* Si(111) surface with each outermost Si atom capped by one Cl atom, surface Si atom (bonded to 3 Si, and to C of the adsorbate; 2.0 Å below the adsorbate-free surface's top heavy atom) beside reacted AlMe3 (split into C2H6AlCl (with Cl from the slab, with no bond to the surface) and CH3 (on Si)), adsorption density 0.87 nm⁻²: HSE06 ΔSCF on r²SCAN+rVV10 geometries (remark: its lab check passed, but had no case like this; other products may be lower) Si 2p3/2 XPS peak position on a binding-energy scale zeroed at the adsorbate-free surface's vacuum level and calibrated with one measured line 105.33 eV, silicon 2p3/2 core-electron binding energy shift (ΔCEBE) from the same level in the substrate 0.10 eV
* NiSi(010) (clean surface, Pnma indexing, b = shortest axis), surface Si atom (bonded to 4 Ni and Si, and to Si of the adsorbate; 0.1 Å above the adsorbate-free surface's top heavy atom; one of 2 alike) beside reacted SiI4 (split into I2Si (on Ni and Si) and 2 × I (on Ni and Si)), adsorption density 0.89 nm⁻²: RPBE ΔSCF on r²SCAN+rVV10 geometries (remark: its lab check passed, but had no case like this; the thin slab distorts; the surface is metastable, as it has a lower form; other products may be lower) Si 2p3/2 core-level binding energy (CLBE, Fermi-level reference, aligned to one measured peak) 99.15 eV, silicon 2p3/2 core-electron binding energy shift (ΔCEBE) from the same level in the substrate -0.53 eV
* clean Ge(100)-p(2×2) surface with asymmetric dimers, Si atom (in ClH2Si; bonded to 2 H and Cl, and to Ge of the surface) of reacted SiH2Cl2 (split into ClH2Si (on Ge) and Cl (on Ge)), adsorption density 0.78 nm⁻²: r²SCAN ΔSCF on r²SCAN+rVV10 geometries (remark: its lab check passed, but had no case like this; other products may be lower) Si 2p3/2 XPS peak position on a binding-energy scale zeroed at the adsorbate-free surface's vacuum level and calibrated with one measured line 105.74 eV
* (111)-oriented CoSi2 with a bare surface ending in the atomic planes Si, Co, Si, surface Si atom (bonded to 3 Co and 2 Si, and to Al of the adsorbate; level with the adsorbate-free surface's top heavy atom; one of 3 alike) beside reacted AlHMe2 (split into CH3Al (on Co and Si), H (on Co and Si) and CH3 (on Si)), adsorption density 0.91 nm⁻²: r²SCAN ΔSCF on r²SCAN+rVV10 geometries (remark: its lab check passed, but had no case like this; other products may be lower) Si 2p3/2 core-level binding energy (CLBE, Fermi-level reference, aligned to one measured peak) 98.73 eV, silicon 2p3/2 core-electron binding energy shift (ΔCEBE) from the same level in the substrate -0.66 eV, Si 2p3/2 initial-state shift vs. the substrate line -0.45 eV, core-hole screening contribution to the Si 2p3/2 BE shift relative to the substrate signal -0.21 eV